Task: estimate the r2SCAN+U+rVV10 shifted to the HSE06 gap result for CoLiNaCl4 [C2].
Answer: long-wavelength Δn 0.031 and birefringence at a wavelength of 589 nm 0.031